compound; case; theory; deformation energy of the surface [eV]; deformation energy of the adsorbate [eV]; interaction energy of the deformed adsorbate and surface [eV]; nonlocal dispersion term of the adsorption energy [eV]
thiophene adsorbed on bare Ge(100), with buckled dimers (p(2×2)); molecularly adsorbed at 0.78 per nm²; r²SCAN+rVV10; 0.58; 2.03; -3.75; -0.35